{"formula": "YNbSn", "sg": "P4/nmm", "case": "Nb_Y⁰, 24-atom supercell", "xc": "PBEsol", "average DOS within approximately ±0.4 eV of the Fermi level [states/eV per atom]": 0.793}
{"formula": "Ta2NbIr", "sg": "P42/mmc", "case": "Ag substituting for Ir, 1 in 8", "xc": "r²SCAN", "average DOS within approximately ±0.4 eV of the Fermi level [states/eV per atom]": 0.660}
{"formula": "WMoRu3Co3", "sg": "P-6m2", "case": "Fe substituting for Ru, 1 in 9", "xc": "AM05", "average DOS within approximately ±0.4 eV of the Fermi level [states/eV per atom]": 1.000}
{"formula": "Co2AuSe4", "sg": "I41/amd", "case": "Te_Se, on 1 of 16 sublattice sites", "xc": "HSE06", "average DOS within approximately ±0.4 eV of the Fermi level [states/eV per atom]": 0.281}
{"formula": "FeSi-type PdAl", "case": "Ir_Al, on 1 of 16 sublattice sites", "xc": "HSE06", "average DOS within approximately ±0.4 eV of the Fermi level [states/eV per atom]": 0.314}
{"formula": "NbPt7", "sg": "C2/m", "case": "neutral Nb-on-Pt antisite (next to 2 Nb and 10 Pt), 32-atom cell", "xc": "r2SCAN+SOC", "average DOS within approximately ±0.4 eV of the Fermi level [states/eV per atom]": 0.712}
{"formula": "TiMoPd6", "sg": "Pmm2", "case": "Vac_Mo⁰, 32-atom supercell", "xc": "PBEsol", "average DOS within approximately ±0.4 eV of the Fermi level [states/eV per atom]": 0.653}
{"formula": "Sr2Rh4CuSb3", "sg": "C222", "case": "Au_Rh (site 1 of 3), on 1 of 12 sublattice sites", "xc": "PBEsol", "average DOS within approximately ±0.4 eV of the Fermi level [states/eV per atom]": 0.641}